DFT results

Ti adatom defect in free-standing monolayer InSe
functional: DFT-HSE06
remark: such sites, shapes and spins missed their lab check
net spin moment (charge +2): 2 μB
distance from the Ti atom to its nearest neighbour, Se (charge +2): 2.60 Å
height of the Ti atom above the sheet's outer atomic plane (charge +2): 1.26 Å
Bader charge of the Ti atom (charge +2): 1.36 e
net spin moment (charge +1): 1 μB
distance from the Ti atom to its nearest neighbour, Se (charge +1): 2.47 Å

O-deficient site (V_O) with added Cl close to the a-HfO2/a-In2O3 interface, within non-crystalline In2O3, 6.5 Å from interface no. 1
functional: DFT-HSE06
remark: one site in one model
net spin moment (charge state +1): 0.00 μB
length of the Cl atom's shortest bond, to In (charge state +1): 2.566 Å
intrinsic atomic orbital (IAO) charge of the Cl atom (charge state +1): -0.16 e

interstitially incorporated C close to where the SiO2 film meets the 4H-SiC(1-100) substrate, 1.1 Å into the amorphous SiO2 from interface 1, bonded to 1 C + 1 O at charge +2, bonded to 1 O + 2 Si at charge -2
functional: DFT-HSE06
remark: one site in one model; the defect moves or rebonds away from this site
net spin moment (charge state -2): 0.00 μB
length of the C atom's shortest bond, to O (charge state -2): 1.213 Å
intrinsic atomic orbital (IAO) charge of the C atom (charge state -2): -0.14 e

one Se atom on free-standing monolayer h-BN with a single N vacancy, the relaxed defect's two sides differ, and one is called the upper, at the transition state for passing through
functional: HSE06-D3(BJ) on r2SCAN+rVV10 geometries
net spin moment: 1 μB
calculated gap between the filled and empty levels at Γ (in a periodic sheet of 71 atoms): 2.28 eV

dangling bond of O3≡Si• type near the Si(001)/SiO2 interface, within non-crystalline SiO2, 3.1 Å from interface no. 1
functional: DFT-HSE06
remark: one site in one model
net spin moment (charge state 0): 1 μB
length of the Si atom's shortest bond, to O (charge state 0): 1.62 Å
intrinsic atomic orbital (IAO) charge of the Si atom (charge state 0): 1.40 e
largest Hirshfeld spin of one atom, on Si (charge state 0): 0.72 μB

Ta on Mo's site in free-standing monolayer MoS2 (2H) under 2% biaxial tension
functional: DFT-HSE06
remark: such sites, shapes and spins missed their lab check
net spin moment (charge -1): 0.0 μB
distance from the Ta atom to its nearest neighbour, S (charge -1): 2.45 Å
Bader charge of the Ta atom (charge -1): 1.91 e

O vacancy in the near-interface region of crystalline monoclinic HfO2(001) on amorphous SiO2, depth 2.5 Å into m-HfO2 measured from interface 1, 4 Hf neighbours
functional: DFT-HSE06
remark: one site in one model
net spin moment (charge state +2): 0.00 μB
shortest distance across the vacancy, Hf-Hf (charge state +2): 3.69 Å

O vacancy decorated with 2 H atoms near the amorphous HfO2/amorphous InGaZn4O7 interface, within non-crystalline HfO2, 1.8 Å from interface no. 1
functional: DFT-HSE06
remark: one site in one model
net spin moment (charge state 0): 0.00 μB

Ge dangling bond with mixed back-bonding (two Si, one Ge) near SiO2-covered relaxed Si0.5Ge0.5(001), located in Si0.5Ge0.5, interface 2 at a distance of 0.5 Å
functional: DFT-HSE06
remark: one site in one model
net spin moment (charge state +1): 0.00 μB
length of the Ge atom's shortest bond, to Si (charge state +1): 2.334 Å
intrinsic atomic orbital (IAO) charge of the Ge atom (charge state +1): 0.23 e

O vacancy decorated with 2 H atoms near the amorphous Al2O3/amorphous InGa3Zn2O8 interface, within non-crystalline InGa3Zn2O8, 0.3 Å from interface no. 1
functional: DFT-HSE06
remark: one site in one model
net spin moment (charge state 0): 0.00 μB

interstitial N inside the layer in free-standing monolayer 2H-MoSe2
functional: DFT-HSE06
remark: the same atoms are lower as another defect; such sites, shapes and spins missed their lab check
net spin moment (charge +1): 0.0 μB
distance from the N atom to its nearest neighbour, Mo (charge +1): 2.03 Å
Bader charge of the N atom (charge +1): -0.99 e
net spin moment (charge 0): 1 μB
distance from the N atom to its nearest neighbour, Mo (charge 0): 2.00 Å
Bader charge of the N atom (charge 0): -1.07 e

O vacancy with added NH near the interface of Si4O5N2 on Si(001), within non-crystalline Si4O5N2, 0.3 Å from interface no. 1
functional: DFT-HSE06
remark: one site in one model
net spin moment (charge state 0): 0.00 μB